Calculated properties

## gaseous [Mo(OH)4]2
PBE0-D3(BJ) results
remark: a ground state's spin is unsure
μ: 0.03 D
highest occupied molecular orbital (HOMO) energy: -5.84 eV
calculated H-L gap: 4.19 eV
ZPE: 291.8 kJ/mol
S°_298: 545 J/(mol K)
strongest infrared absorption peak, harmonic wavenumber: 581 cm^-1

## gaseous SiH3(nPr)
PBE0-D3(BJ) results
μ: 0.91 D
highest occupied molecular orbital (HOMO) energy: -8.49 eV
calculated H-L gap: 8.31 eV
ZPE: 310.6 kJ/mol
S°_298: 328 J/(mol K)
strongest infrared absorption peak, harmonic wavenumber: 2208 cm^-1

## isolated neutral Li–Ba atom pair, sign convention: + for a positive Ba end, state: lowest found
scalar-relativistic r2SCAN results
electric dipole moment at an internuclear distance of 0.8 Å: 1.12 D
electric dipole moment at an internuclear distance of 0.9 Å: 2.07 D
electric dipole moment at an internuclear distance of 1 Å: 2.76 D
electric dipole moment at an internuclear distance of 1.1 Å: 3.28 D
electric dipole moment at an internuclear distance of 1.2 Å: 3.67 D
electric dipole moment at an internuclear distance of 1.3 Å: 3.92 D

## gaseous Ru(CO)2(N2), name: dicarbonyl(dinitrogen)ruthenium
ωB97M-V without VV10//ωB97X-D3(BJ) results
molecular dipole moment: 3.80 D